| compound | symmetry | functional | E_form [eV per atom] |
|---|---|---|---|
| tetragonal NaPu4Br10 | I4/m | r²SCAN+rVV10 | -1.87 |
| orthorhombic La3YIn2 | Pmc21 | DFT-r2SCAN | -0.48 |
| triclinic C9H13NO10 | P-1 | r²SCAN+rVV10 | -0.74 |
| orthorhombic Y2Ni3Cu4 | Fmmm | DFT-r2SCAN | -0.27 |
| tetragonal Ti2VGaC | P4/mmm | DFT-r2SCAN | -0.63 |
| hexagonal La3Pd2In3 | P-62m | DFT-r2SCAN | -0.78 |
| orthorhombic K2ZnSiSe4 | Fddd | r²SCAN+rVV10 | -1.05 |
| tetragonal CoRuRh6 | P4/mmm | DFT-r2SCAN | 0.02 |
| orthorhombic NaInBr4 | P212121 | r²SCAN+rVV10 | -1.24 |
| monoclinic C8H10K2O10 | P21/c | r²SCAN+rVV10 | -0.98 |
| monoclinic Rb3AuBrCl | P21/m | r²SCAN+rVV10 | -1.42 |
| monoclinic Ba2Mg3Ga2 | C2/m | DFT-r2SCAN | -0.28 |
| tetragonal Ti5Fe4Al | P4/mmm | DFT-r2SCAN | -0.25 |
| SrCuPaS4 | P21/m | DFT-r2SCAN | -1.67 |
| trigonal Ta3V8Mo | P3m1 | DFT-r2SCAN | -0.12 |
| monoclinic Ba8Ni6N7 | C2/c | DFT-r2SCAN | -0.59 |
| cubic Fr2AgScCl6 | Fm-3m | r²SCAN+rVV10 | -2.15 |
| Ag5SiO4 | Pnnm | DFT-r2SCAN | -1.00 |
| trigonal CaMgZn2H8 | P-3 | DFT-r2SCAN | -0.20 |
| tetragonal RbTlPbF4 | I4mm | DFT-r2SCAN | -2.40 |
| tetragonal BaCuBiSb | P4/nmm | r²SCAN+rVV10 | -0.61 |
| tetragonal Sr8Pd5Pt | I-4 | DFT-r2SCAN | -0.56 |
| Sr10Mg5W4MoO30 | P-1 | DFT-r2SCAN | -3.00 |
| orthorhombic GdY2Mg3Pd2Ag | Amm2 | DFT-r2SCAN | -0.54 |